Calculated properties

GaPt$_{2}$Li [Fm-3m, cubic], (1 1 1) face / GGA-PBE / work function 3.47 eV
Hf2Te [C2/m], (001) surface / r2SCAN+rVV10 / work function 3.42 eV
Rh$_{4}$LaBa [F-43m, cubic], (1 0 0) face / GGA-PBE / work function 2.76 eV
BaRhPb [Pnma], (010) surface / GGA-PBE / work function 2.86 eV
B11 CuTi, (1 1 0) face / GGA-PBE / work function 4.33 eV
PrPdP [P63/mmc], (0001) surface / r²SCAN / work function 2.37 eV
AlRu$_{2}$Th$_{2}$ [Immm, orthorhombic], (0 0 1) face / r²SCAN / work function 2.65 eV
PtBaSi [P2$_{1}$3, cubic], (1 0 0) face / r²SCAN / work function 2.90 eV
Ru$_{4}$BaB$_{4}$ [P4$_{2}$/n, tetragonal], (1 0 0) face / r²SCAN / work function 4.28 eV
AgCa$_{2}$Si$_{2}$ [Cmcm, orthorhombic], (0 1 0) face / r²SCAN / work function 2.22 eV
PtNiGe [P4/nmm, tetragonal], (2 0 1) face, ISPIN = 1 / r²SCAN / work function 4.96 eV
ullmannite-type PdSbTe, (1 0 0) face / r²SCAN / work function 4.71 eV
La2AlGe [I-4m2], (001) surface / GGA-PBE / work function 2.22 eV
RhNb [Pmma, orthorhombic], (1 0 0) face / GGA-PBE / work function 4.45 eV
Pd$_{4}$P [P-42$_{1}$c, tetragonal], (1 1 0) face / r²SCAN / work function 4.36 eV
NiSrSi [Pnma, orthorhombic], (1 0 1) face, ISPIN = 1 / r²SCAN / work function 2.20 eV